Compound & Case & Method & Remark & Bader charge of Ge (ground state) [e] & Bader charge of Ge (with the core hole, counting its charge) [e] \\
\hline
bare Ge(100), with buckled dimers (p(2×2)) & surface Ge atom (bonded to H and 3 Ge; 0.7 Å below the adsorbate-free surface's top heavy atom) beside intact adsorbed SiHMe3, coverage 0.78 per nm² & r²SCAN on r²SCAN+rVV10 geometries & - & 0.13 & -0.09 \\
H-terminated Si$_{0.5}$Ge$_{0.5}$(100)-(2×1) (one H per dimer atom) & surface Ge atom (bonded to H, Si and Ge, and to C of the adsorbate; 0.1 Å above the adsorbate-free surface's top heavy atom) beside intact adsorbed CH2, at a coverage of 0.82/nm² & r²SCAN on r²SCAN+rVV10 geometries & one random arrangement of the alloy; partly dissociated, with a bond stretched by over 18%; at best metastable, as a reacted form is lower; a bond of the surface opens & 0.57 & 0.22 \\